Simulation summary

aqueous cleavage of the Si-H bond of Si(BH3⁻)(SiH3)(OH)-H (a cluster model of silicon with boron) by OH⁻, 3 additional explicit water molecules, 1 M etchant, associative mechanism by ωB97M-V/SMD//B3LYP-D4 (remark: this method missed its lab check; continuum solvation is poor at so high a charge) → Gibbs free energy barrier at 25 °C (largest rise from the reactants or any preceding minimum) 76.0 kJ/mol, log10(k_Eyring/s⁻¹) per bond at 25 °C with 1 mol/L etchant -0.5, Eyring log(k_2/M⁻¹ s⁻¹) per bond at 25 °C and infinite dilution -0.5
Si–Si bond rupture in aqueous medium with F⁻ as the etching species (silicon represented by the cluster Si(OH)2F–SiH3), 3 additional explicit waters, etchant concentration 1 mol/L, associative mechanism, alternative to the lowest-energy path located by DLPNO-CCSD(T)/CBS//B3LYP-D4 plus ωB97M-V/SMD solvation (remark: this method missed its lab check) → Gibbs free energy barrier at 25 °C (largest rise from the reactants or any preceding minimum) 57.5 kJ/mol
the aqueous cleavage of the Si-O bond of Si(OSiH3)2(OH)-OSiH3 (a cluster model of SiO2) by HF with HCl, 3 further explicit waters, etchant at 1 mol/L, its parts already together, an alternative to the lowest path found, associative path by ωB97M-V/C-PCM//B3LYP-D4 (remark: this method missed its lab check; a structure keeps a stray imaginary mode) → Gibbs free energy barrier at 25 °C (largest rise from the reactants or any preceding minimum) 70.3 kJ/mol
the aqueous cleavage of the Zr-N bond of ZrF3-NHZr(OH)3 (a cluster model of the oxidised surface of a nitride of Zr) by OH⁻, 3 further explicit waters, etchant at 1 mol/L, hydrolysis by ωB97M-V/C-PCM//B3LYP-D4 (remark: this method missed its lab check; the metal has fewer neighbors than in many solids, so may react far more easily than its film; the metal may hold too few waters; ωB97M-V's barriers on metals are below measured ones; forms with a further bridge, which can be much lower, were left out) → Gibbs free energy barrier at 25 °C (largest rise from the reactants or any preceding minimum) 45.1 kJ/mol, log10(k_Eyring/s⁻¹) per bond at 25 °C with 1 mol/L etchant 4.9